GGA-PBEsol gives a (100)-cut slab of Ni5Pd4Fe4 (about 9 Å thick (on the ordered crystal's own axes)) a total magnetic moment per atom of 1.30 μB/atom.

r2SCAN+SOC predicts that a (100)-oriented BiYLa surface (P4/nmm) (4.6 Å film) (remark: doubtful: it includes the strain energy of another functional's geometry) has a surface energy σ of 0.89 J/m².

SOGGA predicts that NiZr6Si5 (Amm2) (middle pair) has a DOS within ~0.4 eV of EF of 0.585 states/eV per atom.

HSE predicts that the point defect Si_Ga (site 3 of 3) in Ga6Cu6Y (C2/m) (1 in 12) has a DOS within ~0.4 eV of EF of 0.205 states/eV per atom.

DFT-LDA gives a 2D form of MnTe2 (P-3m1) (1 layer) an energy of cleavage of 0.31 J/m².

r²SCAN gives ordered Hf0.25Zr0.75O2 (Pm) a crystallographic density Dx of 7.997 g/cm³, an average nearest-neighbor distance of 2.142 Å, a unit cell dimension a of 5.565 Å, a cell length b of 3.338 Å, a cell length c of 6.486 Å and an interaxial angle β in the conventional cell of 90.27 deg.

GGA-PBEsol predicts that a (010)-oriented AlAu6Y surface (C2/m) (6.5 Å film) has a work function of 4.55 eV.

DFT-LDA predicts that AgPd14Nb (P4/mmm) has a DOS within ~0.4 eV of EF of 1.140 states/eV per atom.